Computed values

MACE-MPA-0 (machine-learned potential) predicts that intermetallic Fe3Co3Pt2Ni2 (#99) has an elastic constant C44 of 130.8 GPa, a Poisson's ratio (Hill average) of 0.338, a longitudinal speed of sound in a polycrystal of 5.153 km/s, a transverse speed of sound in a polycrystal of 2.551 km/s and an elastic Debye temperature of 368.7 K.
SevenNet-0 (machine-learned potential) gives intermetallic MoCo2Al3 (#123) (remark: doubtful: it relaxed to a cell whose proportions differ from the given one's by over 8%) an elastic constant C44 of 84.07 GPa, a Poisson's ratio (Hill average) of 0.375, a longitudinal speed of sound in a polycrystal of 6.493 km/s, a transverse speed of sound in a polycrystal of 2.908 km/s and an elastic Debye temperature of 415.6 K.
MACE-MPA-0 (machine-learned potential) gives Mg2Hg2SSe3 (#156) (in the Mg2Cd2SSe3 lattice) an elastic constant C44 of 12.48 GPa, a Poisson's ratio (Hill average) of 0.357, a longitudinal speed of sound in a polycrystal of 3.453 km/s, a transverse speed of sound in a polycrystal of 1.629 km/s and an elastic Debye temperature of 180.2 K.
PET-OMat-S (machine-learned potential) gives the cesium manganese chloride Cs3MnCl5 (#140) an elastic constant C44 of 7.71 GPa, a Poisson's ratio (Hill average) of 0.281, a longitudinal speed of sound in a polycrystal of 2.406 km/s, a transverse speed of sound in a polycrystal of 1.327 km/s and an elastic Debye temperature of 131.9 K.
PET-MAD-S 1.6 (machine-learned potential) predicts that tetragonal perovskite barium zirconium sulfide has an elastic constant C44 of 15.97 GPa, a Poisson's ratio (Hill average) of 0.328, a longitudinal speed of sound in a polycrystal of 5.186 km/s, a transverse speed of sound in a polycrystal of 2.625 km/s and an elastic Debye temperature of 299.4 K.
GFN1-xTB (tight binding) gives CV2 (#164) an elastic constant C44 of 48.35 GPa, a Poisson's ratio (Hill average) of 0.287, a longitudinal speed of sound in a polycrystal of 6.064 km/s, a transverse speed of sound in a polycrystal of 3.312 km/s and an elastic Debye temperature of 498.1 K. Measurements on VC0.5 (alloy, orthorhombic, Pbcn) find a Debye temperature of 490 K (calorimetric).
MACE-MPA-0 (machine-learned potential) predicts that the strontium calcium oxide SrCaO2 (#164) has an elastic constant C44 of 28.77 GPa, a Poisson's ratio (Hill average) of 0.283, a longitudinal speed of sound in a polycrystal of 6.154 km/s, a transverse speed of sound in a polycrystal of 3.386 km/s and an elastic Debye temperature of 446.7 K.
PET-OMat-S (machine-learned potential) predicts that the cobalt aluminum silicide Co3Al2Si (#164) has an elastic constant C44 of 66.35 GPa, a Poisson's ratio (Hill average) of 0.321, a longitudinal speed of sound in a polycrystal of 6.727 km/s, a transverse speed of sound in a polycrystal of 3.457 km/s and an elastic Debye temperature of 514.5 K.
PET-MAD-S 1.6 (machine-learned potential) gives the magnesium cadmium mercury selenide MgCdHg2Se4 (#99) an elastic constant C44 of 23.46 GPa, a Poisson's ratio (Hill average) of 0.306, a longitudinal speed of sound in a polycrystal of 3.518 km/s, a transverse speed of sound in a polycrystal of 1.859 km/s and an elastic Debye temperature of 217.1 K.
MACE-MPA-0 (machine-learned potential) predicts that the cadmium indium oxide Cd2In2O5 (#160) has an elastic constant C44 of 23.86 GPa, a Poisson's ratio (Hill average) of 0.396, a longitudinal speed of sound in a polycrystal of 4.853 km/s, a transverse speed of sound in a polycrystal of 2.015 km/s and an elastic Debye temperature of 273.2 K.
SevenNet-l3i5 (machine-learned potential) predicts that intermetallic La3Pt2CuIn3 (#189) has an elastic constant C44 of 22.22 GPa, a Poisson's ratio (Hill average) of 0.390, a longitudinal speed of sound in a polycrystal of 3.328 km/s, a transverse speed of sound in a polycrystal of 1.416 km/s and an elastic Debye temperature of 164.8 K.
MACE-MPA-0 (machine-learned potential) gives intermetallic Sn4Pb (#164) an elastic constant C44 of 4.24 GPa, a Poisson's ratio (Hill average) of 0.431, a longitudinal speed of sound in a polycrystal of 2.532 km/s, a transverse speed of sound in a polycrystal of 0.883 km/s and an elastic Debye temperature of 97.81 K.
MACE-MPA-0 (machine-learned potential) predicts that the cesium lanthanum telluride CsLaTe2 (#194) has an elastic constant C44 of 12.70 GPa, a Poisson's ratio (Hill average) of 0.270, a longitudinal speed of sound in a polycrystal of 3.047 km/s, a transverse speed of sound in a polycrystal of 1.712 km/s and an elastic Debye temperature of 160.1 K.
PET-OMat-S (machine-learned potential) gives CuRuTi2 (P4/mmm) an elastic constant C44 of 73.46 GPa, a Poisson's ratio (Hill average) of 0.305, a longitudinal speed of sound in a polycrystal of 5.803 km/s, a transverse speed of sound in a polycrystal of 3.074 km/s and an elastic Debye temperature of 418.5 K.
MEAM (force field) predicts that intermetallic Mn3FeCo4 (#123) has an elastic constant C44 of 104.5 GPa, a Poisson's ratio (Hill average) of 0.395, a longitudinal speed of sound in a polycrystal of 5.385 km/s, a transverse speed of sound in a polycrystal of 2.241 km/s and an elastic Debye temperature of 335.0 K.
PET-MAD-S 1.6 (machine-learned potential) gives CsRbBr2Cl4 (#166) an elastic constant C44 of 5.06 GPa, a Poisson's ratio (Hill average) of 0.280, a longitudinal speed of sound in a polycrystal of 2.495 km/s, a transverse speed of sound in a polycrystal of 1.379 km/s and an elastic Debye temperature of 143.6 K.
SevenNet-l3i5 (machine-learned potential) predicts that Sc2SbS (R-3m) has an elastic constant C44 of 42.28 GPa, a Poisson's ratio (Hill average) of 0.333, a longitudinal speed of sound in a polycrystal of 5.338 km/s, a transverse speed of sound in a polycrystal of 2.672 km/s and an elastic Debye temperature of 320.9 K.
PET-OMat-S (machine-learned potential) predicts that HfSiC2 (P63mc) has an elastic constant C44 of 27.40 GPa, a Poisson's ratio (Hill average) of 0.342, a longitudinal speed of sound in a polycrystal of 5.731 km/s, a transverse speed of sound in a polycrystal of 2.811 km/s and an elastic Debye temperature of 396.1 K.
r2SCAN+D3(BJ) gives cadmium selenide (#166) (in the CdTe lattice) an elastic constant C44 of 1.64 GPa.
MACE-MPA-0 (machine-learned potential) gives Sc2NAs (#166) an elastic constant C44 of 81.73 GPa, a Poisson's ratio (Hill average) of 0.297, a longitudinal speed of sound in a polycrystal of 6.601 km/s, a transverse speed of sound in a polycrystal of 3.546 km/s and an elastic Debye temperature of 472.6 K.
MACE-MPA-0 (machine-learned potential) gives the sodium silver indium chloride NaAg2InCl6 (#146) an elastic constant C44 of 4.78 GPa, a Poisson's ratio (Hill average) of 0.391, a longitudinal speed of sound in a polycrystal of 3.049 km/s, a transverse speed of sound in a polycrystal of 1.288 km/s and an elastic Debye temperature of 146.8 K.
PET-OMat-S (machine-learned potential) predicts that the molybdenum titanium hafnium nitride Mo2Ti3Hf2N7 (#160) has an elastic constant C44 of 167.5 GPa, a Poisson's ratio (Hill average) of 0.312, a longitudinal speed of sound in a polycrystal of 6.794 km/s, a transverse speed of sound in a polycrystal of 3.554 km/s and an elastic Debye temperature of 543.5 K.
PET-OMat-S (machine-learned potential) predicts that intermetallic RuPt2Ni2Ga5 (#99) has an elastic constant C44 of 50.30 GPa, a Poisson's ratio (Hill average) of 0.386, a longitudinal speed of sound in a polycrystal of 4.307 km/s, a transverse speed of sound in a polycrystal of 1.855 km/s and an elastic Debye temperature of 259.5 K.
PET-MAD-S 1.6 (machine-learned potential) predicts that CaPbTe2 (P4/mmm) (on the lattice of CaSnTe2) has an elastic constant C44 of 14.03 GPa, a Poisson's ratio (Hill average) of 0.277, a longitudinal speed of sound in a polycrystal of 3.558 km/s, a transverse speed of sound in a polycrystal of 1.976 km/s and an elastic Debye temperature of 205.6 K.